Computed values

## non-crystalline InGaZnO₄, In atom (bonded to 5 O and 1 H; to 5 O without the defect; 2.10 Å from the defect) at interstitial H (charge -1; as H on metal; nearest metals Zn at 1.7 Å, In at 2.1 Å, Zn at 2.9 Å, Ga at 3.0 Å and In at 3.2 Å)
DFT (r2SCAN) results
remark: not checked against measurements; a learned potential made the glass; usually not the lowest form at this charge; includes a lasting rearrangement of the glass; without the cell's charged background, about 0.2 eV higher per unit of positive charge; with the core hole its sign may differ
In 1s binding energy shift in the initial-state approximation, relative to the In mean in the pristine film: -0.20 eV
initial-state indium 1s core-electron binding energy minus that of the same atom without the defect: 0.13 eV